Computed values

Crystal & Space group & Method & Energy of mixing from Pb and Ag in the Fm-3m structure [meV/atom] & Shear modulus (Hill average) [GPa] & Young's modulus (Hill average) [GPa] & Highest zone-centre vibration of the computed cell [cm⁻¹] & Poisson's ratio (Hill average) & Longitudinal speed of sound in a polycrystal [km/s] \\
\hline
Ag3Pb & Pm-3m & PBE & 88.15 & 15.89 & 44.16 & 118.5 & 0.390 & 2.884 \\